Computed values

Formula; Space group; Theory; net spin moment [μ_B/atom]
monoclinic Ta3TeI6Br; Cm; HSE06+D3; 0.00